Simulation summary

crystal & case & method & remark & integrated IR absorption intensity per cell, summed over both in-plane polarisations [km/mol] \\
\hline
α-cristobalite SiO2(101) slab bearing 4.9 single silanols (≡Si-OH) per square nanometer of surface & band of the bend of OH bonded to Hf and Si (mixed with the Si-O stretch of OH bonded to Si; bend of OH bonded to Si; the higher in wavenumber of 2 such; 2 modes per cell) at the reacting site before the step Hf-O-H* + TiCl4 → Hf-O-TiCl3* + HCl (earlier: HfCl4 binds at O-H and loses Cl as HCl, then H2O replaces the grafted group's Cl with OH, releasing HCl (three times)), 1.6 nm² cell & DFT-PBEsol & not checked against measurements; rough, from few k-points & 340 \\